Simulation summary

Task: estimate the HSE06 result for an O vacancy near the interface of SiO2 on the polar faces of Al0.25Ga0.75N (4.4 Å into the amorphous SiO2 from interface 1, the metal face, (0001), of Al0.25Ga0.75N against SiO2, at a site bonded to 2 Si) (remark: one site in one model; includes a wider rearrangement of the stack; not converged with the cell's size; this method missed its lab check; includes rebonding).
Answer: vertical level above valence band of Al0.25Ga0.75N (charge 0 to +1) -0.20 eV, relaxation energy after the vertical transition (charge 0 to +1) 3.35 eV and mass-weighted displacement ΔQ between the charge states (+1/0) 25.6 amu^½ Å